DFT results

clean W(100) surface, one impact of a neutral 8 eV He atom, incident along the normal, on a line that passes 1.81 Å from W at the top and 1.89 Å from W at the top, slab at 0 K / r2SCAN molecular dynamics (remark: one trajectory, not a mean) / maximum He penetration depth (measured from the highest target atom, negative above it) 1.01 angstrom / closest approach d_min of the incident particle to any W atom 1.41 angstrom / max. recoil energy (target W atoms) 0.45 eV